First-principles data

Q: What does ωB97M-V//ωB97X-D3(BJ) give for the gas-phase dissociative ionization e⁻ + HfCl3(OEt) → HfCl3 + OEt⁺ (rearranged) + 2 e⁻ (remark: not checked against measurements)?
A: The thermochemical threshold energy at 0 K is 11.62 eV.

Task: estimate the ωB97M-V/C-PCM//B3LYP-D4 result for the aqueous cleavage of the Sn-O bond of Sn(OH)3-OZn(OH)(H2O)2 (a cluster model of an oxide of In, Ga, Zn or Sn, such as IGZO or ITO) by H2O2 (keeping its O-O bond) (3 additional explicit water molecules, 1 M etchant, alternative to the lowest pathway found, incoming group binds to the metal first) (remark: this method missed its lab check; the metal has fewer neighbors than in many solids, so may react far more easily than its film; the metal may hold too few waters; ωB97M-V's barriers on metals are below measured ones; forms with a further bridge, which can be much lower, were left out).
Answer: Gibbs energy barrier at 25 °C (largest rise from the reactants or any minimum reached first) 59.9 kJ/mol

Q: What does HSE06 (partly with r²SCAN force constants) + T-matrix and Boltzmann transport give for a Pt substitutional on Si (Pt_Si) in 4H-SiC (No. 186) (4H, Si(h) site, charge state -1, 3 unpaired electrons, free-carrier scattering neglected, defect concentration 1×10²⁰ cm⁻³, directionally averaged) (remark: the same calculation in r2SCAN missed its lab check on dopants that give free carriers; the defect's scattering is probably a little low; leaves out scattering by the defect's spin or reorientation; from a small supercell, whose images affect the defect strongly)?
A: The lattice thermal conductivity at 300 K (free paths limited by boundaries to 20 nm) is 26.0 W/(m K), the lattice thermal conductivity at 300 K (free paths limited by boundaries to 100 nm) is 56.5 W/(m K) and the lattice thermal conductivity at 300 K (free paths limited by boundaries to 1000 nm) is 89.1 W/(m K).

Q: What does r²SCAN give for an O atom (bonded to 3 In; 3.17 Å from the defect) at an O vacancy holding two H (charge +2; as one H on metal and a hydroxyl; the missing O was bonded to 2 In and 1 Ga; nearest metals Ga at 1.8 Å, In at 2.1 Å, In at 3.0 Å, Ga at 3.7 Å and Ga at 3.7 Å) in non-crystalline InGaZnO4 (remark: such values missed their lab check; a learned potential made the glass; the sign means little, as η is near 1)?
A: The quadrupole coupling C_Q of ¹⁷O is 4.18 MHz and the field-gradient asymmetry η is 0.95.